Simulation summary

Formula; Space group; Method; Result
triclinic SbSeS5; #1; r2SCAN+rVV10; magnetization M 0.00 Bohr magnetons per atom
orthorhombic TiSe5 (titanium selenide); #63; r2SCAN+rVV10; formation enthalpy -0.65 eV atom⁻¹
monoclinic Na3WN3 (sodium tungsten nitride); #9; r2SCAN+rVV10; "shear modulus 31 GPa; Young modulus 79 GPa"
BaAs2Se4; P21/c; r2SCAN+rVV10; atomic volume 27.8 Å³ per atom